compound & system & theory & remark & result \\
\hline
aminated m-HfO$_{2}$(001) surface with bridging NH$_{2}$ and bridging OH coverages of 3.8 and 3.8 nm⁻², respectively & O atom (bonded to H and C, and to Hf of the surface; accepting an H bond from N, donating an H bond to O) of intact adsorbed iPrOH, coverage = 0.95/nm2 & r2SCAN ΔSCF on r2SCAN+rVV10 geometries & not checked against measurements; the surface is metastable, as it has a lower form & O 1s BE shift vs. O bound to H and C in IPA vapor -0.79 eV; initial-state part of the O 1s shift (relative to O bonded to H and C in gaseous iPrOH) 1.12 eV; final-state (screening) part of the O 1s shift (relative to O bonded to H and C in gaseous iPrOH) -1.91 eV \\
β-Ga$_{2}$O$_{3}$ & complex of a S atom occupying an O lattice site and a S atom occupying an O lattice site, charge +2, on the O site with 3 Ga at 1.84 to 1.94 Å, atom: O with 4 Ga at 1.90 to 2.09 Å, 3.0 Å from the defect & r2SCAN ΔSCF & such values missed their lab check & O 1s core-level shift relative to the same site in the perfect crystal 0.78 eV; O 1s core-level shift with respect to the site-averaged pristine bulk value 0.89 eV; initial-state O 1s binding-energy shift with respect to the corresponding site in the pristine crystal 0.93 eV; ΔE$_{B}$(O 1s) due to final-state effects (vs. the same site in the pristine host) -0.15 eV \\